Simulation summary

r²SCAN+rVV10 gives Ba5Ag2N2 in C2/m, no. 12 an absorption of a small sphere in water (400 to 700 nm) of 27 μm²/μm³ and an absorption of a small sphere in water (700 to 1350 nm) of 9.7 μm²/μm³.
r2SCAN gives Y2Zn5Ge in Cmcm an absorption of a small sphere in water (400 to 700 nm) of 14 μm²/μm³ and an absorption of a small sphere in water (700 to 1350 nm) of 5.1 μm²/μm³.
r2SCAN gives Ca2Zn5Al3 in Ibam an absorption of a small sphere in water (400 to 700 nm) of 18 μm²/μm³ and an absorption of a small sphere in water (700 to 1350 nm) of 5.3 μm²/μm³.
r²SCAN+rVV10 gives PdN2Se in Cmcm, no. 63 an absorption of a small sphere in water (400 to 700 nm) of 21 μm²/μm³ and an absorption of a small sphere in water (700 to 1350 nm) of 8.0 μm²/μm³.
r2SCAN gives Ba3Ag11 in Immm an absorption of a small sphere in water (400 to 700 nm) of 34 μm²/μm³ and an absorption of a small sphere in water (700 to 1350 nm) of 5.4 μm²/μm³.
r2SCAN predicts that Sr2Pd5Sb2 in P4/mmm, no. 123 has an absorption of a small sphere in water (400 to 700 nm) of 21 μm²/μm³ and an absorption of a small sphere in water (700 to 1350 nm) of 11 μm²/μm³.
r2SCAN gives Rh3Sb2As2 in P21/c an absorption of a small sphere in water (400 to 700 nm) of 12 μm²/μm³ and an absorption of a small sphere in water (700 to 1350 nm) of 4.5 μm²/μm³.
r2SCAN gives CaLa3Ga4 in P4/mmm an absorption of a small sphere in water (400 to 700 nm) of 17 μm²/μm³ and an absorption of a small sphere in water (700 to 1350 nm) of 3.9 μm²/μm³.
r2SCAN predicts that CaZnIn5 in P4/mmm has an absorption of a small sphere in water (400 to 700 nm) of 12 μm²/μm³ and an absorption of a small sphere in water (700 to 1350 nm) of 2.3 μm²/μm³.
r2SCAN predicts that Ag2ZnInS4 in I-4, no. 82 has an absorption of a small sphere in water (400 to 700 nm) of 2.5 μm²/μm³ and an absorption of a small sphere in water (700 to 1350 nm) of 16 μm²/μm³.
r2SCAN predicts that PtRh5Se8 in F-43m, no. 216 has an absorption of a small sphere in water (400 to 700 nm) of 16 μm²/μm³ and an absorption of a small sphere in water (700 to 1350 nm) of 7.2 μm²/μm³.
r2SCAN predicts that BaAcPd2P2 in P-3m1, no. 164 has an absorption of a small sphere in water (400 to 700 nm) of 18 μm²/μm³ and an absorption of a small sphere in water (700 to 1350 nm) of 8.7 μm²/μm³.
r2SCAN predicts that Pd2Pt6Al in P4_2/mnm, no. 136 has an absorption of a small sphere in water (400 to 700 nm) of 14 μm²/μm³ and an absorption of a small sphere in water (700 to 1350 nm) of 2.7 μm²/μm³.
r2SCAN predicts that SrMg2Ag3 in P6/mmm, no. 191 has an absorption of a small sphere in water (400 to 700 nm) of 39 μm²/μm³ and an absorption of a small sphere in water (700 to 1350 nm) of 1.8 μm²/μm³.
r2SCAN gives Hf2TiAgC in P4/mmm, no. 123 an absorption of a small sphere in water (400 to 700 nm) of 13 μm²/μm³ and an absorption of a small sphere in water (700 to 1350 nm) of 4.9 μm²/μm³.
r2SCAN predicts that SrZn5 in Pnma, no. 62 has an absorption of a small sphere in water (400 to 700 nm) of 12 μm²/μm³ and an absorption of a small sphere in water (700 to 1350 nm) of 5.1 μm²/μm³.
r2SCAN gives MgAg4Sn in Cmmm, no. 65 an absorption of a small sphere in water (400 to 700 nm) of 15 μm²/μm³ and an absorption of a small sphere in water (700 to 1350 nm) of 4.4 μm²/μm³.
r2SCAN predicts that YAg in Pnma has an absorption of a small sphere in water (400 to 700 nm) of 26 μm²/μm³ and an absorption of a small sphere in water (700 to 1350 nm) of 7.1 μm²/μm³.
r2SCAN predicts that Zr5Pb3Sn in P6_3/mcm, no. 193 has an absorption of a small sphere in water (400 to 700 nm) of 12 μm²/μm³ and an absorption of a small sphere in water (700 to 1350 nm) of 4.8 μm²/μm³.
r2SCAN gives ThPt2Si2 in P4/nmm, no. 129 an absorption of a small sphere in water (400 to 700 nm) of 14 μm²/μm³ and an absorption of a small sphere in water (700 to 1350 nm) of 7.0 μm²/μm³.
r2SCAN predicts that Y2Cd3Pb3 in Pmmm, no. 47 has an absorption of a small sphere in water (400 to 700 nm) of 16 μm²/μm³ and an absorption of a small sphere in water (700 to 1350 nm) of 3.4 μm²/μm³.
r2SCAN predicts that NbWMoMn in F-43m, no. 216 has an absorption of a small sphere in water (400 to 700 nm) of 8.0 μm²/μm³ and an absorption of a small sphere in water (700 to 1350 nm) of 2.2 μm²/μm³.
r2SCAN predicts that ZrTi2Rh in Immm has an absorption of a small sphere in water (400 to 700 nm) of 15 μm²/μm³ and an absorption of a small sphere in water (700 to 1350 nm) of 3.8 μm²/μm³.
r2SCAN predicts that Tb2Pd2In in P4/mbm, no. 127 has an absorption of a small sphere in water (400 to 700 nm) of 19 μm²/μm³ and an absorption of a small sphere in water (700 to 1350 nm) of 6.6 μm²/μm³.